Simulation summary

Task: estimate the RPBE result for orthorhombic tantalum niobium oxide TaNbO5 (Pmn21) (remark: doubtful: it includes the strain energy of another functional's geometry).
Answer: energy of mixing from Ta2O5 and Nb2O5 in the Pmmn structure 1.550 meV/atom